zinc-blende indium phosphide, N on the P site complexed with the P vacancy, defect charge +1, C1 point symmetry
functional: RPBE at r²SCAN's lattice
remark: the structure may be metastable in r2SCAN
shortest N–In bond length at the defect (64-site supercell, single k-point): 2.176 Å